Within r2SCAN on r2SCAN+rVV10 geometries, a Si atom (in C3H9Si; bonded to 3 C, and to O of the surface) of the adsorbed product of the step O-H* + SiMe3(NMe2) → O-SiMe3* + HNMe2 on dried amorphous SiO2, with strained, exposed Si and 1.4 free OH per nm² (coverage 0.69 per nm²) (remark: one small patch, and a learned potential made the glass; the surface is metastable, as it has a lower form; the product may have lower forms) is found to have a Bader charge of Si (ground state) of 2.91 e, a Bader charge of Si (with the core hole, counting its charge) of 2.19 e and an adsorbate's gain of Bader electrons with the core hole (which overstates the charge transfer) of 0.18. A surface Si atom (bonded to 3 Si, and to Cl of the adsorbate; 1.7 Å below the adsorbate-free surface's top heavy atom) beside reacted SiH2Cl2 (split into ClH4NSi (with NH2 from the slab, with no bond to the surface) and Cl (on Si)) on Si(100)-(2×1), with one NH2 and one H on each dimer, and every NH2 on the same side of the row (coverage 0.85 per nm²) was studied in r2SCAN on r2SCAN+rVV10 geometries (remark: other products may be lower), where its Bader charge of Si (ground state) equals 0.42 e and its Bader charge of Si (with the core hole, counting its charge) equals -0.58 e.